r2SCAN+U predicts that CeAm2O4 in Pbam has an energy of formation of -3.36 eV per atom.

r2SCAN+rVV10 gives C16H18AuCl2NO2 in P-1 an energy of formation of -0.16 eV per atom.

r2SCAN+rVV10 gives BaCeCu2Cl8 in P-3 an energy of formation of -1.88 eV per atom.

DFT (r2SCAN) gives La3Pt2Cu2Ge4 in Immm an energy of formation of -0.84 eV per atom.

DFT (r2SCAN) gives La2Pt4AuGe3 in P-4m2 an energy of formation of -0.93 eV per atom.

r2SCAN+rVV10 gives AgGaGeTe4 in I-4 an energy of formation of -0.20 eV per atom.

DFT (r2SCAN) gives VCuSn4 in P4/mcc an energy of formation of 0.07 eV per atom.

DFT (r2SCAN) predicts that La2IrS5 in Pbam has an energy of formation of -1.66 eV per atom.

r2SCAN+rVV10 gives Cs2SrCdSb2 in Pmc21 an energy of formation of -0.77 eV per atom.

DFT (r2SCAN) predicts that TiBe3 in R-3m has an energy of formation of -0.24 eV per atom.

DFT (r2SCAN) predicts that Nb2Au in Fmmm has an energy of formation of -0.16 eV per atom.

DFT (r2SCAN) gives FrHS2O7 in P-1 an energy of formation of -1.51 eV per atom.